| formula | space group | system | functional | remark | surface energy per unit area [J/m^2] | measured |
|---|---|---|---|---|---|---|
| B20 CoGe | P213, No. 198 | (001)-oriented surface, 11.6 Å thick | optB86b-vdW | doubtful: it includes the strain energy of another functional's geometry | 1.65 | - |
| C11b Ti2Pd | - | (110)-oriented surface, 11.0 Å thick | PBE | - | 1.93 | - |
| CoNi2O3 | P-3m1 | (10-10) surface, 5.0 Å film | PBEsol | - | 0.04 | - |
| L1₁-ordered PtCu | - | (10-10)-oriented surface, 3.9 Å thick | SevenNet-0 (machine-learned potential) | - | 1.71 | - |
| InAl2AsSb2 | P3m1 | (11-20) surface, 4.4 Å film | PBE | - | 0.35 | - |
| ordered Ga0.2Al0.8As | Imm2, No. 44 | (100)-oriented surface, 6.0 Å thick | PET-OMat-S+D3(BJ) (machine-learned potential) | - | 0.96 | - |
| orthorhombic PtGe | - | (100)-oriented surface, 5.7 Å thick | PET-OMAD-S (machine-learned potential) | - | 1.45 | - |
| FeB-type TiSi | Pnma, No. 62 | (100)-oriented surface, 13.1 Å thick | PBE | - | 2.31 | - |
| Mg | R-3m, No. 166 | (0001)-oriented surface, 20.8 Å thick | LDA | doubtful: it includes the strain energy of another functional's geometry | 0.62 | Mg (P63/mmc): mean surface energy = 0.79 J/m² |
| rutile GeO2 | - | (110)-oriented surface, 6.3 Å thick | revPBE+D3 | doubtful: it includes the strain energy of another functional's geometry | 0.92 | - |
| CoFe | Cmmm, No. 65 | (100)-oriented surface, 8.4 Å thick | MEAM (force field) | - | 2.45 | - |
| MoC | P63/mmc, No. 194 | (10-10)-oriented surface, 10.0 Å thick | PBE | - | 2.20 | - |